DFT results

PET-OMat-S (machine-learned potential) predicts that the magnesium lithium phosphide MgLiP [P4/nmm] has an elastic constant C44 of 57.68 GPa, a Poisson's ratio (Hill average) of 0.193, a longitudinal speed of sound in a polycrystal of 7.465 km/s, a transverse speed of sound in a polycrystal of 4.604 km/s and an elastic Debye temperature of 600.2 K.